Computed values

r²SCAN+rVV10 on rev-vdW-DF2 geometries gives an ordered monolayer of the silanetriol C4H12O3Si (O-H* + R-Si(OH)3 → O-Si(OH)2R* + H2O, R = butyl) on α-cristobalite SiO2(101) with 4.9 single silanols per nm² (remark: this kind of calculation missed its lab check; the silanes aren't cross-linked) a molecular surface concentration (2.45 or 4.9, whichever has the lower energy per molecule) of 2.45 molecules/nm².
HSE06 on r²SCAN geometries predicts that an O atom (bonded to 1 In, 1 Ga and 1 Zn at 1.84 to 2.12 Å) in amorphous InGaZnO4 (defect-free, quenched sample 6) (remark: such values missed their lab check; a learned potential made the glass) has a C_Q(¹⁷O) of 4.13 MHz.
GGA-PBEsol gives the jump of one solute Sb atom into a neighboring Ru vacancy in Ru in P63/mmc (2.7 Å jump with fractional vector 1, 1, 0) (remark: not checked against measurements) a saddle-point energy relative to the initial state of 0.92 eV.